First-principles data

| formula | case | method | remark | result |
|---|---|---|---|---|
| α-cristobalite SiO2(101) with 4.9 single silanols per nm² | band of the N-H stretch of NH bonded to Hf and N (one mode per cell) at the reacting site after the step O-HfCl3* + N2H4 → O-HfCl2(NHNH2)* + HCl (earlier: HfCl4 binds at O-H and loses Cl as HCl), 1.6 nm² cell | r2SCAN+rVV10 | the product may have lower forms | average length of the stretching bonds 1.015 Å; interatomic force constant along the bond axis, from the Cartesian Hessian 41.5 eV/Å² |
| β-Si3N4(0001) (NH2: 6.0 nm⁻², NH: 6.0 nm⁻²) | band of the Si-H stretch of SiH3 bonded to N (2 modes per cell) at the reacting site after the step N-H* + SiH3(NiPr2) → N-SiH3* + HNiPr2, cell covering 1.5 square nanometres | rev-vdW-DF2 | the product may have lower forms | average length of the stretching bonds 1.499 Å |
| otherwise bare Si(001)-2×1 | band of the Si-H stretch of SiH bonded to Ge and two Si (one mode per cell) at the reacting site before the step H* + H* → H2(g) (at the two atoms of one dimer (Si-H and Ge-H)), cell covering 2.4 square nanometres | rev-vdW-DF2 | - | average length of the stretching bonds 1.503 Å |
| Si0.5Ge0.5(100)-(2×1), with one H on each dimer atom | band of the Ge-H stretch of GeH bonded to two Ge and Si (one mode per cell), 1.2 nm² cell | DFT-PBEsol | one random arrangement of the alloy | average length of the stretching bonds 1.548 Å |
| hydroxylated alpha-Al2O3 (0001) carrying 15.3 × 10¹⁴ bridging OH/cm² | band of the O-H stretch of OH bonded to two Al (the lower in wavenumber of 2 such; 3 modes per cell) at the reacting site before the step O-H* + MoF6 → O-MoF5* + HF, cell covering 1.4 square nanometres | DFT-PBEsol | - | average length of the stretching bonds 0.973 Å |
| clean Al(111) surface | band of the Al-Cl stretch of Cl bonded to Al (one mode per cell) at the reacting site after the step MoOCl4 → MoOCl3* + Cl*, cell covering 1.1 square nanometres | DFT-PBEsol | the product may have lower forms | average length of the stretching bonds 2.197 Å |
| AlN(10-10) with NH2 and H coadsorbed one per site on all first-layer Al and N atoms respectively | band of the Al-N stretch of NH2 bonded to Al and Mo (mixed with the rock of NH2 bonded to Al and Mo; wag of NH2 bonded to Al; one mode per cell) at the reacting site after the step N-H* + MoO2Cl2 → N-MoO2Cl* + HCl, cell covering 0.9 square nanometres | DFT-PBEsol | the product may have lower forms | average length of the stretching bonds 1.911 Å |
| clean (2 × 1) Ge(001) surface | band of the symmetric Si-H stretch of SiH2 bonded to Ge and Si (one mode per cell) at the reacting site after the step Si2H6(g) → Si2H5* + H* (at neighbouring atoms of two dimers in one row (bare Ge and bare Ge)), cell covering 2.6 square nanometres | r2SCAN+rVV10 | the product may have lower forms | average length of the stretching bonds 1.488 Å; interatomic force constant along the bond axis, from the Cartesian Hessian 16.4 eV/Å² |
| hydroxylated (-111) face of monoclinic-phase HfO2 with singly coordinated OH at 2.3 nm⁻² and bridging OH at 2.3 nm⁻² | band of the symmetric C-H stretch of CH3 bonded to Si (3 modes per cell) at the reacting site after the step O-H* + SiMe3(NMe2) → O-SiMe3* + HNMe2, cell covering 1.3 square nanometres | rev-vdW-DF2 | the product may have lower forms | average length of the stretching bonds 1.104 Å |
| 4H-SiC(0001), with one OH on each top Si atom | band of the O-H stretch of weakly hydrogen-bonded OH bonded to Si (one mode per cell) at the reacting site after the step O-H* + SiMe3(NMe2) → O-SiMe3* + HNMe2, 1.0 nm² cell | rev-vdW-DF2 | an idealized termination; the product may have lower forms | average length of the stretching bonds 0.980 Å |